Relaxed structures from a DFT study of Fe on Al's site at the As core of the 90° Shockley partial in AlAs (F-43m)

They can include metastable forms and reference structures, such as a clean host or a free molecule. Learned potentials proposed many of the starting structures, and made any amorphous part.

The defect in the dipole's cell (Al287As288Fe, net moment 5 μB), relaxed in r2SCAN:
576
Lattice="19.6482 -19.728 0.0167 22.0094 19.728 -0.0284 0 0 16.0645" pbc="T T T"
As 20.433 -16.855 0.012
Al 22.728 -16.023 0.014
As 15.678 -13.564 0.014
As 22.631 -13.562 0.008
Al 18.001 -12.739 0.013
As 10.988 -10.262 0.02
As 17.977 -10.272 0.008
Al 20.299 -9.453 0.006
As 20.34 -6.988 0.005
As 27.227 -7.005 0.001
Al 22.66 -6.162 0.001
Al 29.536 -6.218 0.021
Al 8.612 -6.132 0.017
As 29.598 -3.758 0.013
As 36.27 -3.783 0.006
As 8.521 -3.672 0.018
As 22.793 -3.697 -0.002
Al 3.815 -2.868 0.01
Al 18.212 -2.873 0
As 18.573 -0.428 -0.004
Al 1.105 0.416 0.012
Al 7.931 0.419 0.049
As 35.469 2.829 0.01
As 21.196 2.875 -0.006
Al 23.528 3.713 -0.008
Al 37.793 3.695 -0.005
Al 16.688 3.759 -0.004
As 30.652 6.115 0.035
As 16.752 6.199 0.006
As 23.637 6.171 -0.002
Al 19.051 7.005 0
Al 25.969 6.986 0.004
Al 32.989 6.975 0.001
As 12.156 9.427 -0.011
As 19.067 9.454 0.006
As 26.002 9.45 0
Al 14.459 10.226 0.028
Al 21.369 10.282 -0.004
Al 28.329 10.275 0.012
As 21.326 12.739 -0.009
As 28.301 12.743 -0.005
Al 16.719 13.5 0.003
Al 23.632 13.566 -0.011
As 23.516 16.025 -0.023
Al 18.878 16.835 -0.016
As 3.453 -0.418 0.062
Al 30.644 3.629 0.097
As 14.431 12.668 0.073
Al 31.911 -3.011 0.219
Al 13.987 0.623 0.229
As 32.462 -0.628 0.698
Al 11.633 0.618 1.389
As 34.746 -0.555 1.814
As 12.256 -3.582 1.865
As 28.845 -0.473 1.944
Al 24.376 0.427 1.933
As 10.97 2.942 1.923
As 16.969 -16.856 2.024
Al 19.276 -16.024 2.022
As 19.171 -13.563 2.017
As 26.065 -13.523 1.992
Al 14.476 -12.764 2.024
Al 21.479 -12.739 2.014
As 14.476 -10.278 2.014
As 21.45 -10.279 2.011
As 28.338 -10.273 1.997
Al 16.812 -9.451 2.018
Al 30.654 -9.517 2.009
Al 9.829 -9.405 2.034
Al 23.756 -9.45 2.01
As 30.647 -7.085 2.014
As 16.857 -6.979 2.021
As 23.789 -6.992 2.008
As 9.842 -6.91 2.023
Al 19.195 -6.163 2.014
Al 26.098 -6.185 2.005
Al 12.191 -6.071 1.956
As 5.032 -3.674 2.027
As 19.332 -3.698 2.018
As 26.196 -3.723 1.999
Al 35.15 -2.978 2.028
Al 21.673 -2.862 2.003
Al 28.505 -2.931 2.012
Al 14.696 -2.828 1.986
As 22.021 -0.411 1.985
Al 17.529 0.418 2.026
Al 39.309 0.41 2.004
As 4.227 2.87 2.001
As 17.764 2.874 2.006
As 24.696 2.876 1.99
Al 34.212 3.595 2.034
Al 20.072 3.708 2.006
Al 27.067 3.677 2
Al 6.485 3.76 1.964
Al 13.236 3.807 1.976
As 27.144 6.148 2.007
As 34.144 6.095 1.996
As 13.296 6.237 2.006
As 20.178 6.165 2.008
Al 8.712 7.017 1.958
Al 15.606 6.994 2.014
Al 22.489 6.999 2.007
Al 29.492 6.956 2.049
As 15.613 9.435 2.031
As 29.516 9.445 2.021
As 22.523 9.46 2.007
Al 17.909 10.26 2.015
Al 24.84 10.287 2.007
As 17.867 12.71 2.017
As 24.811 12.752 2.001
Al 20.158 13.548 2
Al 27.131 13.588 2.005
As 20.043 15.999 1.986
Al 22.324 16.848 1.984
As 22 19.302 1.982
Al 32.938 -6.29 2.122
Al 7.355 -2.804 2.059
As 15.239 -0.421 2.064
Al 4.638 0.426 2.054
As 31.772 2.779 2.145
As 7.024 -0.352 2.176
As 32.9 -3.858 2.252
Al 31.097 0.398 2.44
As 11.792 -0.395 3.704
Fe 35.756 0.427 3.841
Al 11.191 -2.777 3.933
As 38.116 -0.447 3.944
Al 27.706 0.414 3.899
As 20.441 -16.856 4.026
Al 22.736 -16.024 4.027
As 15.678 -13.57 4.024
As 22.628 -13.568 4.022
Al 17.999 -12.744 4.023
Al 24.924 -12.74 4.015
As 10.991 -10.274 4.035
As 17.98 -10.279 4.021
As 24.885 -10.29 4.016
Al 20.301 -9.457 4.019
Al 27.188 -9.492 4.008
Al 13.317 -9.406 4.015
As 27.188 -7.053 4.013
As 20.344 -6.995 4.017
As 13.339 -6.913 3.995
Al 29.504 -6.334 4.02
Al 22.66 -6.163 4.014
Al 15.698 -6.127 4.026
Al 8.683 -6.02 4.034
As 29.498 -3.917 4.003
As 36.29 -3.759 4.047
As 15.802 -3.656 4.035
As 22.788 -3.703 4.01
As 8.712 -3.5 4.037
Al 3.793 -2.877 4.025
Al 18.186 -2.856 4.021
Al 25.108 -2.879 4.004
As 3.454 -0.424 4.02
As 25.4 -0.423 3.977
Al 1.123 0.417 4.003
Al 14.09 0.409 4.048
Al 20.914 0.423 4.02
As 28.216 2.838 4.031
As 14.326 2.873 3.967
As 21.207 2.875 4.01
As 35.429 2.856 4.009
As 7.571 3.015 3.998
Al 16.627 3.696 4.007
Al 23.54 3.71 4.001
Al 37.756 3.685 3.989
Al 9.867 3.799 3.954
As 9.859 6.238 3.961
As 16.723 6.151 4.02
As 23.65 6.173 4.009
Al 12.157 7.025 4.008
Al 19.028 6.977 4.015
Al 25.981 6.998 4.012
Al 32.994 6.96 4.017
As 19.055 9.432 4.017
As 12.152 9.458 4.016
As 26.024 9.471 4.011
Al 14.467 10.217 4.045
Al 21.357 10.27 4.014
Al 28.355 10.314 4.02
As 21.317 12.727 4.01
As 28.36 12.803 4.008
Al 16.723 13.521 4.03
Al 23.621 13.557 4.006
As 23.5 16.014 3.995
Al 18.898 16.861 3.99
As 18.565 -0.411 4.07
Al 30.636 3.613 4.146
As 30.652 6.102 4.079
As 14.451 12.649 4.086
Al 31.714 -3.039 4.256
Al 8.032 0.62 4.25
As 31.209 -0.62 4.784
Al 10.38 0.616 5.408
As 28.896 -0.617 5.772
As 34.851 -0.468 5.902
Al 39.302 0.402 5.921
As 10.979 2.947 5.94
As 16.953 -16.863 6.02
Al 19.266 -16.032 6.03
As 19.164 -13.569 6.032
As 26.064 -13.523 6.036
Al 14.511 -12.726 6.029
Al 21.474 -12.746 6.031
As 14.492 -10.252 6.02
As 21.444 -10.285 6.029
As 28.339 -10.273 6.017
Al 23.749 -9.459 6.022
Al 30.649 -9.497 6.042
Al 9.83 -9.408 6.042
Al 16.826 -9.442 6.026
As 16.869 -6.977 6.021
As 23.776 -7.004 6.024
As 9.841 -6.913 6.039
Al 19.204 -6.162 6.024
Al 26.087 -6.212 6.023
Al 12.189 -6.07 6.023
As 26.164 -3.76 6.02
As 5.011 -3.702 6.025
As 19.339 -3.702 6.019
As 12.248 -3.578 6.024
Al 28.476 -3.035 6
Al 21.678 -2.866 6.019
Al 35.13 -2.914 6.038
Al 7.326 -2.824 6.029
As 22.027 -0.417 6.024
Al 24.35 0.439 6.001
As 4.22 2.878 6.024
As 17.744 2.867 6.018
As 24.679 2.887 6.017
Al 13.267 3.741 5.979
Al 20.063 3.697 6.015
Al 27.036 3.702 6.014
Al 34.285 3.705 6.028
Al 6.487 3.759 6.032
As 13.291 6.187 6.002
As 20.173 6.158 6.021
As 27.134 6.166 6.027
As 34.192 6.172 6.03
Al 8.714 7.013 5.981
Al 15.596 6.979 6.028
Al 22.487 6.99 6.017
As 15.61 9.423 6.05
As 22.52 9.451 6.02
As 29.511 9.46 6.035
Al 17.909 10.245 6.026
Al 24.838 10.275 6.019
As 17.876 12.692 6.025
As 24.803 12.738 6.013
Al 20.161 13.552 6.018
Al 27.122 13.567 6.011
As 20.045 16.007 6.003
Al 22.328 16.855 6.004
As 22.018 19.312 5.985
As 30.644 -7.062 6.05
Al 32.947 -6.291 6.105
Al 14.662 -2.804 6.063
As 6.782 -0.415 6.104
Al 4.492 0.422 6.057
Al 17.383 0.422 6.069
Al 29.48 6.978 6.061
As 32.917 -3.856 6.187
As 14.992 -0.354 6.183
As 31.953 2.824 6.169
Al 32.646 0.441 6.467
As 10.225 -0.413 7.711
Al 10.843 -2.803 7.942
As 25.558 -0.417 7.948
Al 27.948 0.419 7.903
Al 35.958 0.383 7.875
As 20.434 -16.855 8.04
Al 22.729 -16.022 8.045
As 15.678 -13.563 8.041
As 22.632 -13.561 8.039
Al 18.002 -12.739 8.041
Al 24.919 -12.7 8.031
As 17.977 -10.272 8.039
As 24.898 -10.251 8.032
Al 20.3 -9.452 8.037
Al 27.209 -9.453 8.025
Al 13.325 -9.432 8.033
As 13.367 -6.955 8.011
As 20.341 -6.988 8.037
As 27.232 -7 8.033
Al 15.718 -6.152 8.033
Al 22.661 -6.161 8.033
Al 8.612 -6.132 8.05
As 36.278 -3.797 8.024
As 15.849 -3.693 8.029
As 22.794 -3.696 8.029
As 29.611 -3.747 8.046
Al 3.817 -2.868 8.044
Al 18.211 -2.872 8.032
Al 25.119 -2.864 8.02
As 18.572 -0.428 8.028
As 38.273 -0.434 7.979
Al 1.111 0.417 8.045
Al 20.896 0.425 8.015
As 35.47 2.828 8.033
As 7.628 2.885 8.014
As 21.195 2.876 8.026
As 28.246 2.859 8.001
As 14.394 3.019 8.017
Al 23.527 3.714 8.024
Al 37.795 3.696 8.012
Al 9.879 3.778 7.955
Al 16.688 3.759 8.029
As 9.855 6.217 7.984
As 16.752 6.199 8.037
As 23.636 6.172 8.03
Al 12.161 6.991 8.011
Al 19.051 7.005 8.032
Al 25.968 6.986 8.035
Al 32.989 6.973 8.037
As 12.156 9.426 8.021
As 19.067 9.455 8.037
As 26.001 9.451 8.033
Al 21.369 10.282 8.03
Al 28.329 10.275 8.043
As 21.326 12.739 8.027
As 28.301 12.743 8.027
Al 16.724 13.489 8.029
Al 23.632 13.566 8.023
As 23.518 16.024 8.012
Al 18.884 16.832 8.01
As 10.988 -10.263 8.057
Al 29.542 -6.212 8.051
As 8.521 -3.672 8.051
As 3.458 -0.418 8.098
Al 7.93 0.419 8.083
Al 30.646 3.626 8.119
As 30.653 6.113 8.068
Al 14.459 10.223 8.059
As 14.432 12.666 8.102
Al 31.932 -3.014 8.252
Al 13.987 0.623 8.261
As 32.486 -0.608 8.767
Al 11.633 0.617 9.421
As 34.782 -0.615 9.789
As 12.256 -3.582 9.897
As 16.977 -16.846 10.045
Al 19.288 -16.018 10.05
As 19.173 -13.559 10.048
As 26.065 -13.523 10.024
Al 21.482 -12.737 10.046
As 14.476 -10.282 10.046
As 21.451 -10.277 10.043
As 28.338 -10.274 10.029
Al 16.812 -9.452 10.049
Al 30.653 -9.52 10.041
Al 23.757 -9.449 10.042
As 30.645 -7.088 10.045
As 23.79 -6.991 10.04
Al 19.195 -6.163 10.046
Al 26.1 -6.184 10.037
Al 12.191 -6.071 9.989
As 19.331 -3.699 10.049
As 26.198 -3.722 10.029
Al 21.673 -2.862 10.034
Al 28.507 -2.932 10.043
Al 14.696 -2.828 10.019
As 28.848 -0.473 9.966
As 22.02 -0.411 10.016
Al 24.375 0.427 9.963
Al 39.323 0.428 10.002
As 4.227 2.871 10.033
As 10.969 2.942 9.955
As 17.764 2.874 10.038
As 24.695 2.877 10.022
Al 34.205 3.581 10.043
Al 20.071 3.708 10.038
Al 27.065 3.678 10.031
Al 6.485 3.76 9.997
Al 13.236 3.806 10.008
As 27.142 6.148 10.039
As 34.149 6.082 10.034
As 13.296 6.237 10.038
As 20.177 6.166 10.041
Al 8.712 7.016 9.99
Al 15.607 6.993 10.046
Al 22.489 6.999 10.04
As 22.523 9.46 10.04
Al 17.91 10.257 10.047
Al 24.84 10.287 10.04
As 17.869 12.708 10.049
As 24.812 12.752 10.034
Al 20.158 13.55 10.035
Al 27.132 13.588 10.037
As 20.039 16.007 10.022
Al 22.326 16.848 10.018
As 22.002 19.304 10.019
Al 14.479 -12.768 10.05
Al 9.828 -9.404 10.068
As 16.857 -6.98 10.053
As 9.841 -6.91 10.056
As 5.033 -3.675 10.06
Al 35.155 -3.045 10.05
Al 7.356 -2.804 10.092
As 15.24 -0.421 10.096
Al 4.64 0.427 10.089
Al 17.529 0.418 10.058
Al 29.489 6.957 10.079
As 15.614 9.434 10.063
As 29.515 9.445 10.052
Al 32.937 -6.306 10.152
As 7.025 -0.352 10.21
As 31.767 2.782 10.181
As 32.894 -3.872 10.29
Al 31.085 0.407 10.495
As 11.793 -0.395 11.736
Al 27.706 0.413 11.926
Al 35.736 0.413 11.924
Al 24.924 -12.74 12.048
As 24.885 -10.29 12.048
Al 27.187 -9.493 12.04
Al 13.317 -9.409 12.048
As 27.186 -7.054 12.046
As 20.344 -6.995 12.049
As 13.339 -6.915 12.027
Al 22.66 -6.164 12.046
As 29.492 -3.92 12.035
As 22.787 -3.704 12.04
Al 25.106 -2.879 12.034
Al 11.191 -2.777 11.965
As 25.4 -0.423 12.006
As 38.121 -0.423 11.957
Al 1.124 0.421 12.037
As 14.326 2.873 11.999
As 21.207 2.875 12.042
As 35.452 2.858 12.039
As 7.57 3.015 12.03
Al 16.627 3.696 12.039
Al 23.54 3.709 12.034
Al 37.795 3.694 12.021
Al 9.867 3.798 11.986
As 9.858 6.237 11.993
As 23.649 6.172 12.042
Al 12.156 7.024 12.04
Al 19.028 6.977 12.048
Al 25.98 6.997 12.045
Al 32.993 6.956 12.05
As 12.151 9.456 12.048
As 26.024 9.471 12.044
Al 21.357 10.27 12.048
As 21.316 12.729 12.043
As 28.361 12.803 12.04
Al 23.622 13.557 12.039
As 23.5 16.015 12.028
Al 18.88 16.851 12.021
As 20.443 -16.853 12.058
Al 22.739 -16.022 12.059
As 15.677 -13.569 12.056
As 22.628 -13.567 12.054
Al 18.002 -12.744 12.055
As 10.991 -10.277 12.067
As 17.979 -10.28 12.053
Al 20.301 -9.458 12.051
Al 29.502 -6.338 12.053
Al 15.698 -6.128 12.058
Al 8.683 -6.019 12.066
As 36.282 -3.77 12.086
As 15.802 -3.657 12.067
As 8.713 -3.5 12.07
Al 3.793 -2.877 12.058
Al 18.187 -2.857 12.053
As 3.453 -0.423 12.054
As 18.565 -0.412 12.102
Al 14.09 0.408 12.081
Al 20.914 0.423 12.053
As 28.215 2.838 12.061
As 30.648 6.108 12.111
As 16.723 6.151 12.052
As 19.054 9.432 12.052
Al 14.467 10.212 12.078
Al 28.355 10.314 12.052
As 14.449 12.644 12.12
Al 16.723 13.504 12.066
Al 30.629 3.623 12.179
Al 31.707 -3.045 12.292
Al 8.034 0.62 12.284
As 31.187 -0.626 12.814
Al 10.38 0.616 13.439
As 28.879 -0.623 13.807
As 28.339 -10.274 14.05
Al 28.468 -3.042 14.034
As 34.806 -0.476 13.963
Al 24.352 0.438 14.033
Al 39.291 0.417 13.985
As 10.979 2.947 13.973
As 24.679 2.886 14.049
Al 13.268 3.741 14.012
Al 20.063 3.697 14.047
Al 27.035 3.701 14.048
As 13.291 6.187 14.035
Al 8.714 7.012 14.014
Al 22.487 6.989 14.049
As 24.803 12.738 14.045
Al 20.158 13.556 14.049
Al 27.122 13.567 14.043
As 20.037 16.017 14.034
Al 22.325 16.856 14.035
As 22.004 19.314 14.01
As 16.957 -16.855 14.062
Al 19.274 -16.029 14.066
As 19.163 -13.568 14.066
As 26.064 -13.523 14.069
Al 14.513 -12.73 14.067
Al 21.475 -12.746 14.064
As 14.492 -10.256 14.053
As 21.442 -10.286 14.062
Al 23.748 -9.46 14.054
Al 30.649 -9.499 14.075
Al 9.829 -9.407 14.073
Al 16.825 -9.444 14.06
As 30.641 -7.064 14.083
As 16.868 -6.979 14.053
As 23.774 -7.005 14.056
As 9.841 -6.913 14.07
Al 32.944 -6.295 14.14
Al 19.204 -6.163 14.056
Al 26.084 -6.215 14.056
Al 12.189 -6.071 14.055
As 26.157 -3.763 14.051
As 5.012 -3.702 14.057
As 19.339 -3.703 14.051
As 12.249 -3.578 14.056
Al 21.678 -2.867 14.051
Al 35.124 -2.935 14.077
Al 7.326 -2.824 14.061
Al 14.663 -2.804 14.095
As 6.782 -0.414 14.136
As 22.029 -0.418 14.055
Al 4.492 0.423 14.09
Al 17.383 0.422 14.102
As 4.22 2.879 14.057
As 17.744 2.867 14.051
Al 34.279 3.691 14.087
Al 6.488 3.759 14.065
As 20.173 6.157 14.054
As 27.133 6.165 14.059
As 34.195 6.159 14.057
Al 15.596 6.979 14.062
Al 29.477 6.98 14.096
As 15.61 9.423 14.084
As 22.52 9.45 14.052
As 29.511 9.461 14.067
Al 17.909 10.245 14.061
Al 24.838 10.275 14.051
As 17.875 12.694 14.065
As 32.907 -3.86 14.223
As 14.993 -0.354 14.215
As 31.943 2.831 14.198
Al 32.58 0.443 14.513
As 10.226 -0.413 15.742
Al 27.947 0.416 15.945
As 13.367 -6.955 16.042
Al 10.843 -2.803 15.974
As 25.557 -0.419 15.982
As 38.255 -0.433 16.023
Al 20.897 0.424 16.047
Al 35.931 0.377 15.962
As 7.629 2.885 16.046
As 28.245 2.858 16.033
As 14.394 3.019 16.049
Al 9.88 3.779 15.987
As 9.855 6.217 16.017
Al 12.161 6.991 16.044
Al 24.918 -12.702 16.064
As 24.896 -10.253 16.064
Al 27.206 -9.456 16.058
Al 13.325 -9.432 16.065
Al 15.718 -6.152 16.065
As 15.85 -3.692 16.061
Al 25.118 -2.865 16.054
